Calculated properties

HSE06 gives a Si dangling bond (backed by three O) with added SH near the interface of SiO2 on Si(001) (3.1 Å into the amorphous SiO2 from interface 1) (remark: one site in one model; the site was built around H, so may be tight; a lower structure may be missing; not checked against measurements) a binding energy with respect to a gas-phase SH radical, positive when bound, with charge q = 0 before and after of 4.11 eV, a binding energy (positive if bound) relative to a free SH radical (Fermi level at the VBM of Si) of 3.86 eV, a binding energy (positive if bound) relative to a free SH radical (Fermi level at mid-gap of Si) of 4.11 eV and a binding energy (positive if bound) relative to a free SH radical (Fermi level at the CBM of Si) of 4.11 eV. HSE06 predicts that an O vacancy with an extra SH near the interface between amorphous InGaZnO4 and its amorphous SiO2 overlayer (structural model 2) (1.2 Å into the amorphous InGaZnO4 from interface 1) (remark: one site in one model; the defect moves or rebonds away from this site; a nearby site is lower; a lower structure may be missing; the passivant doesn't stay bonded at the defect; includes a wider rearrangement of the stack; not checked against measurements) has a BE w.r.t. free SH radical (EF at amorphous InGaZnO4 VB maximum, positive = bound) of 0.97 eV, a binding energy with respect to the gas-phase SH radical (positive when bound) for a Fermi level in the middle of the amorphous InGaZnO4 band gap of 2.29 eV and a SH binding energy Eb (vs. free radical, EF at the a-InGaZnO4 CBM, positive = bound) of 3.60 eV. HISS gives an O vacancy plus added SH near the interface between amorphous Al2O3 and the amorphous InGaZnO4 beneath it (0.2 Å into the amorphous InGaZnO4 from interface 1) (remark: one site in one model; the passivant doesn't stay bonded at the defect; not checked against measurements) a binding energy with respect to a gas-phase SH radical, positive when bound, with charge q = +1 before and after of 3.24 eV and a SH binding energy Eb (vs. free radical, EF at the a-InGaZnO4 CBM, positive = bound) of 2.39 eV.